1. amorphous InGaZnO4, O atom (neighbours In at 2.09 Å (which has 5 O), In at 2.10 Å (5 O), In at 2.14 Å (5 O); 2.63 Å from the defect) at an O vacancy (charge +2; the missing O was bonded to 2 In and 2 Zn; nearest metals Zn at 2.2 Å, In at 2.4 Å, In at 2.4 Å, Ga at 3.0 Å and Zn at 3.5 Å): r2SCAN ΔSCF (remark: not checked against measurements; a learned potential made the glass; includes a lasting rearrangement of the glass; without the cell's charged background, about 0.2 eV higher per unit of positive charge) ΔBE(O 1s) relative to the O mean in the defect-free film -0.05 eV